{"formula": "CaCdSn2O6", "sg": "Imm2", "case": "on the lattice of CaMgSn2O6", "xc": "HSEsol+SOC", "computed direct band gap [eV]": 3.575}
{"formula": "L21 AlCu₂Ti", "case": "(001) plane strained biaxially by +1.6%", "xc": "MS0", "computed VBM–CBM gap [eV]": 0.00}